DFT results

N interstitial within a freestanding 2H-MoSe2 monolayer
functional: DFT-HSE06
remark: the same atoms are lower as another defect; such values missed their lab check
(+/0) level relative to the valence band maximum: 0.32 eV
(+/0) level's depth below the conduction band minimum: 1.65 eV
absolute (+1/0) transition level (vacuum level = 0): -5.40 eV

pristine (0001) facet of α-phase Al2O3, Nb atom (in Cl4Nb; bonded to 4 Cl, and to 3 O of the surface) of reacted NbCl5 (split into Cl4Nb (on Al and O) and Cl (on Al)), coverage 0.73 per nm²
functional: r²SCAN ΔSCF on r²SCAN+rVV10 geometries
remark: not checked against measurements; other products may be lower; less sure for a transition metal in a compound
Nb 3d5/2 BE shift, initial-state part (reference: Nb bonded to 5 Cl in gas-phase NbCl5): -0.53 eV

wz-Al0.83Sc0.17N with a cation-site La concentration of 16.7%, stress-free, one quasi-random Al32Sc8La8N48 cell
functional: DFT-r2SCAN
c-axis longitudinal speed of sound under open-circuit conditions: 7.91 km s⁻¹

low-density a-InGaZnO4 model with ρ = 4.75 g·cm⁻³, H atom (neighbours Ga at 1.71 Å (which has 4 O), In at 2.03 Å (5 O), In at 2.40 Å (5 O); nearest O at 2.49 and 2.50 Å) at interstitial H (charge -1; as H on metal; nearest metals Ga at 1.7 Å, In at 2.0 Å, In at 2.4 Å, In at 3.2 Å and Ga at 3.4 Å)
functional: HSE06 on r²SCAN geometries
remark: such values missed their lab check, which had only other elements; a learned potential made the glass; usually not the lowest form at this charge
²H quadrupole coupling constant C_Q: 0.046 MHz
quadrupole asymmetry parameter η: 0.66